Formula	Case	Theory	Remark	Hill bulk modulus [GPa]	Hill shear modulus [GPa]
polar Pca2₁ HfO2 containing Y on 6.25% of cation sites together with compensating O-site vacancies on 1.56% of O sites	fully relaxed, single Hf30Y2O63 SQS	r2SCAN+rVV10	not checked against measurements	220	111
polar Pca2₁ HfO2 with cation-site fractions of 6.25% La and 3.12% Mo	fully relaxed, single Hf29La2MoO64 SQS	r2SCAN+rVV10	not checked against measurements	203	107
polar o-phase (Pca21) Hf0.75Zr0.25O2 containing uncompensated O vacancies at a site concentration of 4.69%	fully relaxed, single Hf24Zr8O61 SQS	HSE	not checked against measurements	210	111
polar Pca2₁ HfO2 containing Ca on 3.12% of cation sites together with compensating O-site vacancies on 1.56% of O sites	fully relaxed, single Hf31CaO63 SQS	HSE	not checked against measurements	214	111
monoclinic ZrO2, space group P21/c, doped with samarium (6.25% of cation sites) and containing 1.56% compensating oxygen vacancies	fully relaxed, single Zr30Sm2O63 SQS	r2SCAN+rVV10	not checked against measurements	178	83
polar Pca2₁ HfO2 with cation-site fractions of 3.12% Y and 3.12% Nb	fully relaxed, single Hf30YNbO64 SQS	DFT-LDA	not checked against measurements	235	118
monoclinic P21/c HfO2 co-doped with Y (6.25%) and Ta (6.25%) on the cation sublattice	fully relaxed, single Hf28Y2Ta2O64 SQS	r2SCAN+rVV10	not checked against measurements	183	100
polar Pca2₁ ZrO2 with cation-site fractions of 3.12% Lu and 3.12% Nb	fully relaxed, single Zr30LuNbO64 SQS	GGA-PBEsol	not checked against measurements	204	102